Computed values

DFT-LDA run on AuCdSn8 (space group C222), (010) surface, 17.7 Å film (remark: doubtful) finished: average DOS within approximately ±0.2 eV of the Fermi level = 0.381 states/eV per atom
revPBE+D3(BJ) run on tetragonal MgAg₃(100) (space group I4/mmm, #139), 8.1 Å slab finished: average DOS within approximately ±0.2 eV of the Fermi level = 0.315 states/eV per atom
r2SCAN meta-GGA run on monoclinic ordered Ta₀.₅Nb₀.₅Ru(100) (space group P2/m, #10), 4.5 Å slab finished: average DOS within approximately ±0.2 eV of the Fermi level = 0.751 states/eV per atom
DFT (PBE) run on C40 vanadium disilicide(0001), 10.6 Å slab finished: average DOS within approximately ±0.2 eV of the Fermi level = 0.611 states/eV per atom, spin polarization P close to the Fermi level = -7.15 %, maximum local spin moment = 1.050 μ_B
DFT (PBE) run on CsCl-type AlFe(110), 6.0 Å slab finished: average DOS within approximately ±0.2 eV of the Fermi level = 1.264 states/eV per atom, spin polarization P close to the Fermi level = -69.90 %, maximum local spin moment = 1.832 μ_B
DFT (PBEsol) run on Hf3S4 (space group C2/m), (001) surface, 11.2 Å film finished: average DOS within approximately ±0.2 eV of the Fermi level = 0.463 states/eV per atom
DFT (PBE) run on delta′-dititanium nitride(001), 11.1 Å slab finished: average DOS within approximately ±0.2 eV of the Fermi level = 0.628 states/eV per atom
MS2 run on cubic FeMn(110) (space group Pm3̄m, #221), 5.9 Å slab (remark: doubtful: the cells may differ in a second way, such as a distortion that only some of them made, so their differences needn't come from the stated change) finished: average DOS within approximately ±0.2 eV of the Fermi level = 1.012 states/eV per atom